Calculated properties

(101) surface of α-cristobalite SiO2 with a single-silanol density of 4.9 nm⁻², surface O atom (bonded to Si, and to Mo of the adsorbate; 0.3 Å below the adsorbate-free surface's top heavy atom) beside the adsorbed product of the step O-MoCl4* + iPrOH → O-MoCl3(OiPr)* + HCl (earlier: MoCl5 binds at O-H and loses Cl as HCl), surface concentration Γ = 0.61 nm⁻² | HSE06 ΔSCF on r2SCAN+rVV10 geometries (remark: its lab check passed, but had no case like this; the product may have lower forms) | core-level O 1s binding energy (from the vacuum level of the adsorbate-free surface, calibrated to one measured line) 537.28 eV | core-level O 1s binding-energy shift (relative to the substrate's own line) -0.67 eV